Within r2SCAN+rVV10, tetragonal (P42/nmc) HfO2 with Mg on 3.12% of the cation sites and Mo on 3.12% of the cation sites (stress-free, one quasi-random Hf30MgMoO64 cell) (remark: the cell is held, and may deform if free) is found to have an effective polar phonon frequency of 178 cm-1.